Calculated properties

Crystal & Symmetry & System & Theory & Remark & Result \\
\hline
bare amorphous HfO2 & - & etch step *HfBr + HBr(g) → *HfBr-Br + H (on 1 O) (HBr splitting its H-Br bond; once the site has reacted with 1 HBr), 1.19 nm² cell & ωB97M-V//r2SCAN+rVV10 & not checked against measurements; one patch of a glass that a learned potential made; other bonds change too & overall reaction energy of the same dissociative step from non-interacting reactants to the most stable final state found (which may not be bonded as written) -0.59 eV \\
bare CoSi2(111), ending in a Si-Co-Si trilayer & - & ordered monolayer of the amine C12H27N (R-NH2 → RNH2*, R = dodecyl), 2-molecule cell, 3.28 molecules/nm² & optB88-vdW on rev-vdW-DF2 geometries & this kind of calculation missed its lab check; such changes were mostly too negative; noisy by about 0.05 eV & ΔΦ -2.79 eV \\
SiGe & F-43m & recoiling Si atom, bonded to 4 Ge, 144-atom cell at 0 K, kicked along [-1 0.15 0.55], 46° from pointing at a bonded neighbour, on a line that passes 1.1 Å from the Ge atom 4.5 Å ahead, one trajectory after a recoil of 29.7 eV & DFT-r2SCAN & not checked against measurements & trajectory's peak potential energy above that of the defect-free crystal 23.75 eV \\
4H-SiC & P63mc & Ti on Si's site next to interstitial O, 4H polytype, charge -1, spin 1/2, on the quasi-cubic site of Si, about Cs symmetry & r2SCAN on HSE06 geometries & this charge is never the stable one; sensitive to the k-mesh & net unpaired spin on all carbon atoms combined 0.20 electrons; net unpaired spin on all oxygen atoms combined 0.01 electrons; net unpaired spin on all silicon atoms combined 0.39 electrons; net unpaired spin on all titanium atoms combined 0.41 electrons \\
α-cristobalite SiO$_{2}$(101) slab bearing 4.9 NH$_{2}$ per square nanometer of surface & - & band of the Si-N stretch of NH2 bonded to Hf and Si (one mode per cell) at the reacting site after the step N-H* + Hf(NEtMe)4 → N-Hf(NEtMe)3* + HNEtMe, slab model with a cell area of 1.6 nm² & rev-vdW-DF2 & one of several forms of this termination; the product may have lower forms & mean bond distance of the stretching bonds 1.768 Å \\
bare tetragonal SrTiO3(001), TiO2-ended & - & ordered monolayer of the thiol C10H5F17S (R-SH → RS* + H*, R = 1H,1H,2H,2H-perfluorodecyl, H* on a surface anion) & rev-vdW-DF2 & not checked against measurements; a small difference, which magnifies errors & differential reaction energy per molecule from 1.65 to 2.20 molecules/nm² (negative = favorable) -0.7 eV; differential reaction energy per molecule from 2.20 to 3.30 molecules/nm² (negative = favorable) -1.4 eV \\
the reaction H2* → 2 H* on Ru(0001) precovered with 2.9 PF3 per nm² & - & 1.02 nm² cell & RPBE//rev-vdW-DF2 & not checked against measurements & reaction energy at infinite separation of the adsorbed species -0.61 eV \\
RuH$_{2}$F$_{3}$···BH$_{2}$F product complex formed by gas-phase ligand exchange between RuHF$_{4}$ and BH$_{3}$ & - & spin quartet & ωB97M-V//ωB97X-D3(BJ) & not checked against measurements & H − H(separated reactants) at 298 K -78.1 kJ/mol \\
gas-phase dissociation GaCl2(hfac) → GaCl(hfac) + Cl & - & hfac: hexafluoroacetylacetonato & PBE0-D3(BJ)//ωB97X-D3(BJ) & not checked against measurements & bond dissociation energy at 0 K 4.33 eV \\
diamond cubic Si & Fd-3m & Ga on Si's site next to interstitial Co, charge 0, spin 1, about C3v symmetry, nucleus: Si with 4 Si at 2.34 to 2.39 Å and 1 Co at 2.45 Å, 2.45 Å from the atom with the most spin, mean of 3 alike & r2SCAN on HSE06 geometries & - & spin density integrated over the atom's Voronoi cell 0.030 electrons \\
amorphous form of In$_{2}$O$_{3}$ & - & O atom (bonded to 5 In; 2.35 Å from the defect) at an O vacancy holding one H (charge +1; as H on metal; the missing O was bonded to 3 In; nearest metals In at 2.1 Å, In at 2.2 Å, In at 2.3 Å, In at 3.1 Å and In at 3.2 Å) & LAK on r2SCAN geometries & such values missed their lab check; a learned potential made the glass & ¹⁷O C_Q -3.12 MHz \\
zincite (OZn) & - & S–vacancy complex ($\mathrm{S_{O}}$–$\mathrm{V_{O}}$), total magnetization (μB): 1 for q = +1, 0 for q = 0 & r2SCAN + one-dimensional multiphonon theory with HSE06 coupling & one charge is never the lowest (negative U); other routes probably dominate; such values missed their lab check badly, and real capture can be far faster & hole capture cross section by direct multiphonon emission at room temperature for the defect in charge state 0 3.5e-17 cm² \\
gas-phase abstraction Pt(MeCp)(CH3)3 + NH2 → Pt(cyclo[C(CH2)CHCHCHCH])(CH3)3 + NH3 & - & - & transition-state theory with Eckart tunneling on PW6B95-D3(BJ)//ωB97X-D3(BJ) & not checked against measurements & log10(k$_{∞}$/cm³ molecule⁻¹ s⁻¹) at 300 °C -14.5 \\
β-Si3N4(0001) with 6.0 NH2 and 6.0 NH per nm² & - & C atom (in C9H24HfN3; bonded to 3 H and N; C-N 1.45 Å) of the adsorbed product of the step N-H* + Hf(NEtMe)4 → N-Hf(NEtMe)3* + HNEtMe, coverage 0.67 per nm² & r2SCAN ΔSCF on r2SCAN+rVV10 geometries & not checked against measurements; the product may have lower forms & carbon 1s core-electron binding-energy shift relative to C bonded to 3 H and N in gaseous Hf(NEtMe)4, averaged over 4 such atoms -1.29 eV; ground-state (initial-state) contribution to the C 1s binding-energy shift relative to C bonded to 3 H and N in gaseous Hf(NEtMe)4, averaged over 4 such atoms -0.50 eV; final-state part of the C 1s binding-energy shift vs. the mean of 4 C atoms bonded to 3 H and N in gas-phase Hf(NEtMe)4 -0.79 eV \\
ordered Hf$_{0.5}$Zr$_{0.5}$O$_{2}$ & Pc & N substitutional on O ($\mathrm{N_{O}}$), on the O sublattice with 2 Hf and 1 Zr neighbours, average bond length 2.11 Å, total magnetization 0 μB for q = +1 and 1 μB for q = 0 & DD-r2SCAN & a lower electronic state was found; one charge is never the lowest (negative U); one vibration describes it poorly; from an extrapolated curve; such barriers missed their lab check, and real ones can be far lower & classical thermal barrier for electron capture from the 1D configuration-coordinate model, starting charge state +1 0.01 eV \\
wurtzite GaN & P6$_{3}$mc & Be–Sc complex ($\mathrm{Be_{Ga}}$–$\mathrm{Sc_{Ga}}$), total magnetization (μB): 1 for q = 0, 0 for q = -1 & DD-r2SCAN & - & acceptor level (0/-) above E$_{v}$ 0.80 eV; acceptor level (0/-) below E$_{c}$ 2.89 eV \\